DFT results

| Formula | Functional | Remark | Result |
|---|---|---|---|
| single Al adatom on single-layer WS2 with its in-plane lattice constant expanded by 3% in both directions | r²SCAN+rVV10 | may depend on the cell and k-mesh | shortest adatom–S bond length at the global-minimum site 2.61 Å; perpendicular height over the clean surface's highest atom, in the most favorable site 1.76 Å; net Bader charge at the lowest-energy adsorption site 0.97 e; absolute Hirshfeld spin moment of the adatom at its most stable site 0.01 Bohr magnetons |
| C/1T-ZrS2 monolayer (single adatom) | r²SCAN+rVV10 | the adatom is metastable, as it's lower once it enters or rearranges the surface | shortest adatom–S bond length at the global-minimum site 1.81 Å; perpendicular height over the clean surface's highest atom, in the most favorable site -1.12 Å; net Bader charge at the lowest-energy adsorption site -0.99 e; absolute Hirshfeld spin moment of the adatom at its most stable site 0.00 Bohr magnetons |
| a single Rh adatom on monolayer 1T-SnS2 | r²SCAN+rVV10 | - | minimum adatom–S distance at the TS of the lowest-barrier hop 2.29 Å; height above the topmost atom of the clean surface at the saddle point of the lowest-barrier hop 1.03 Å; Bader charge in the transition state (TS) of the easiest hop 0.33 e; absolute Hirshfeld spin moment of the adatom at the saddle point of the easiest hop 0.97 Bohr magnetons |